Cl on Al's site in Ni5Al3 (space group Cmmm) (the 2b Al site, with the a axis shorter than b) was studied in RPBE + defect scattering theory (remark: not checked against measurements), where its isotropic average of the dilute-limit defect resistivity per at.% equals 32.1 μΩ cm per at.%.
A Si self-interstitial (Si_i) in ruthenium monosilicide (RuSi) (space group Pm-3m) was studied in RPBE + defect scattering theory (remark: not checked against measurements; may not be converged with the cell's size), where its specific residual resistivity (dilute limit) equals 17.4 μΩ cm per at.%.
Pt on Si's site in CoSi2 (space group Fm-3m) was studied in LAK + defect scattering theory (remark: not checked against measurements), where its specific residual resistivity (dilute limit) equals 28.9 μΩ cm per at.%.
Within r²SCAN + defect scattering theory, a Pt-on-Al antisite (Pt_Al) in PtAl (space group P2_13) (remark: not checked against measurements; only the initial slope, as a whole at.% may add far less; may not be converged with the cell's size; spin-orbit coupling would change it) is found to have a specific residual resistivity (dilute limit) of 59.5 μΩ cm per at.%.